Computed values

Q: What does r2SCAN+DMFT at 600 K, paramagnetic, with an assumed rate for phonons give for RuLiO₂ (Fd3̄m) (double counting: following, bands: r2scan, kelvin: 600)?
A: The electrical resistivity ρ of the paramagnetic phase at 600 K from DMFT is 226 micro-ohm cm.

Q: What does r2SCAN+DMFT at 600 K with J = 1.1 eV and a fixed double counting, paramagnetic, with an assumed rate for phonons give for VMnCoGa (F-43m) (j: 1.1, double counting: fixed, bands: r2scan, kelvin: 600) (remark: with mostly assumed scattering)?
A: The electrical resistivity ρ of the paramagnetic phase at 600 K from DMFT is 329 micro-ohm cm and the DMFT thermopower in the paramagnetic state at 600 K is 12 μV K⁻¹.

Task: estimate the r2SCAN+DMFT at 600 K with no U on the anions and a fixed double counting, paramagnetic, with an assumed rate for phonons result for nine-layer rhombohedral barium ruthenium trioxide (double counting: fixed, bands: r2scan, kelvin: 600) (remark: with mostly assumed scattering).
Answer: electrical resistivity ρ of the paramagnetic phase at 600 K from DMFT 225 micro-ohm cm and DMFT thermopower in the paramagnetic state at 600 K 35 μV K⁻¹

Task: estimate the r2SCAN+DMFT at 600 K with J = 0.3 eV, paramagnetic, with an assumed rate for phonons result for Mo₂HfCrBa₄O₁₂ (R3̄m) (j: 0.3, double counting: following, bands: r2scan, kelvin: 600).
Answer: electrical resistivity ρ of the paramagnetic phase at 600 K from DMFT 278 micro-ohm cm

Task: estimate the r2SCAN+DMFT at 600 K with a fixed double counting, paramagnetic, with an assumed rate for phonons result for WV₇O₁₆ (Fmmm) (double counting: fixed, bands: r2scan, kelvin: 600).
Answer: electrical resistivity ρ of the paramagnetic phase at 600 K from DMFT 182 micro-ohm cm and DMFT thermopower in the paramagnetic state at 600 K -22 μV K⁻¹

Q: What does r2SCAN+DMFT at 600 K with no U on the anions and a fixed double counting, paramagnetic, with an assumed rate for phonons give for Pd₃MnMg₂Te₃ (Imm2) (double counting: fixed, bands: r2scan, kelvin: 600) (remark: with mostly assumed scattering)?
A: The electrical resistivity ρ of the paramagnetic phase at 600 K from DMFT is 1172 micro-ohm cm and the DMFT thermopower in the paramagnetic state at 600 K is 73 μV K⁻¹.

Q: What does PBEsol+DMFT at 600 K with U = 6.6 eV and a fixed double counting, paramagnetic, with an assumed rate for phonons give for Zn₃Fe (R3̄m) (u: 6.6, double counting: fixed, bands: pbesol, kelvin: 600)?
A: The electrical resistivity ρ of the paramagnetic phase at 600 K from DMFT is 152 micro-ohm cm and the DMFT thermopower in the paramagnetic state at 600 K is -45 μV K⁻¹.

Q: What does r2SCAN+DMFT at 600 K with a fixed double counting, paramagnetic, with an assumed rate for phonons give for Ir₃Co₂Fe₃ (P4mm)?
A: The electrical resistivity ρ of the paramagnetic phase at 600 K from DMFT is 59 micro-ohm cm and the DMFT thermopower in the paramagnetic state at 600 K is -1 μV K⁻¹.